First-principles data

At the r²SCAN with spin–orbit coupling level, Na5ClF4 [C2/m] shows a valence spin splitting of 0.00 meV, a valence spin splitting coefficient α of 0.00 eV Å, a conduction spin splitting of 0.00 meV and a conduction spin splitting coefficient α of 0.00 eV Å.

According to r²SCAN with spin–orbit coupling, MgSb2H2F14 [No. 62] has a valence spin splitting of 0.00 meV, a valence spin splitting coefficient α of 0.00 eV Å, a conduction spin splitting of 0.00 meV and a conduction spin splitting coefficient α of 0.00 eV Å.

According to r²SCAN with spin–orbit coupling, YLa2Na3S6 [No. 12] has a valence spin splitting of 0.00 meV, a valence spin splitting coefficient α of 0.00 eV Å, a conduction spin splitting of 0.00 meV and a conduction spin splitting coefficient α of 0.00 eV Å.

At the r²SCAN with spin–orbit coupling level, W2CdLi2O8 [No. 2] shows a valence spin splitting of 0.00 meV, a valence spin splitting coefficient α of 0.00 eV Å, a conduction spin splitting of 0.00 meV and a conduction spin splitting coefficient α of 0.00 eV Å.

According to r²SCAN with spin–orbit coupling, Y2CaF8 [No. 123] has a valence spin splitting of 0.00 meV, a valence spin splitting coefficient α of 0.00 eV Å, a conduction spin splitting of 0.00 meV and a conduction spin splitting coefficient α of 0.00 eV Å.

According to r²SCAN with spin–orbit coupling, PbLi2P2O7 [No. 155] has a valence spin splitting of 0.00 meV, a conduction spin splitting of 56 meV and a conduction spin splitting coefficient α of 0.20 eV Å.

According to r²SCAN with spin–orbit coupling, TaNaF6 [No. 225] has a valence spin splitting of 0.00 meV, a valence spin splitting coefficient α of 0.00 eV Å, a conduction split off energy of 0.49 eV, a conduction spin splitting of 0.00 meV and a conduction spin splitting coefficient α of 0.00 eV Å.

According to r²SCAN with spin–orbit coupling, Rb2B2Se7 [No. 15] has a valence spin splitting of 0.00 meV, a valence spin splitting coefficient α of 0.00 eV Å, a conduction spin splitting of 0.00 meV and a conduction spin splitting coefficient α of 0.00 eV Å.

According to r²SCAN with spin–orbit coupling, NbAlCl8 [No. 63] has a valence spin splitting of 0.00 meV, a valence spin splitting coefficient α of 0.00 eV Å, a conduction spin splitting of 0.00 meV and a conduction spin splitting coefficient α of 0.00 eV Å.

At the r²SCAN with spin–orbit coupling level, C10H7BF2 [No. 14] shows a valence spin splitting of 0.00 meV, a valence spin splitting coefficient α of 0.00 eV Å, a conduction spin splitting of 0.00 meV and a conduction spin splitting coefficient α of 0.00 eV Å.

At the r²SCAN with spin–orbit coupling level, Na2UO6Te [No. 146] shows a valence spin splitting of 35 meV, a valence spin splitting coefficient α of 0.20 eV Å, a conduction spin splitting of 23 meV and a conduction spin splitting coefficient α of 0.09 eV Å.

At the r²SCAN with spin–orbit coupling level, Cd3Ba4Li2P6 [No. 63] shows a valence spin splitting of 0.00 meV, a valence spin splitting coefficient α of 0.00 eV Å, a conduction spin splitting of 0.00 meV and a conduction spin splitting coefficient α of 0.00 eV Å.

According to r²SCAN with spin–orbit coupling, BaGa2SnSe6 [C2/c] has a valence spin splitting of 0.00 meV, a valence spin splitting coefficient α of 0.00 eV Å, a conduction spin splitting of 0.00 meV and a conduction spin splitting coefficient α of 0.00 eV Å.

At the r²SCAN with spin–orbit coupling level, C5H8N2O5 [No. 2] shows a valence spin splitting of 0.00 meV, a valence spin splitting coefficient α of 0.00 eV Å, a conduction spin splitting of 0.00 meV and a conduction spin splitting coefficient α of 0.00 eV Å.